Calculated properties

Hf3WY3N8 in #166 was studied in GGA-PBEsol, where its D(E) averaged from about 0.4 eV below to about 0.4 eV above EF equals 0.291 states/eV per atom.

Zn substituting for Ru in hcp Ru in P63/mmc (1 in 36) was studied in HSE, where its D(E) averaged from about 0.4 eV below to about 0.4 eV above EF equals 0.627 states/eV per atom.

The neutral point defect Ti(i) in TiHfSc14 in #38 (32-atom simulation cell) was studied in r2SCAN+SOC, where its D(E) averaged from about 0.4 eV below to about 0.4 eV above EF equals 1.395 states/eV per atom.

The neutral point defect P(Ge) in Ti4GeC2P in #187 (32-atom simulation cell) was studied in r²SCAN, where its D(E) averaged from about 0.4 eV below to about 0.4 eV above EF equals 0.415 states/eV per atom.